Simulation summary

1. the reactant complex of the gas-phase silylation Cu(iPr-amd) + SiHCl3 → Cu(SiCl3) + HiPr-amd, singlet; HiPr-amd: N,N'-diisopropylacetamidine, iPr-amd: N,N'-diisopropylacetamidinate: ωB97X-D3(BJ) d(H–N) for the bond formed by the reaction 3.15 Å, Mayer bond order (MBO) of the H–N bond created during the reaction 0.00
2. transition state of the gas-phase addition W((CH3)3CN)2(N(CH3)2)2 + N2H4 → W((CH3)3CNH)((CH3)3CN)(N(CH3)2)2(NH2NH), S = 0 pathway: ωB97X-D3(BJ) length of the breaking H–N bond 1.34 Å, H–N Mayer BO (bond being broken) 0.41, incipient W–N bond distance 2.35 Å, forming-bond W-N Mayer BO 0.52, incipient H–N bond distance 1.24 Å, forming-bond H-N Mayer BO 0.48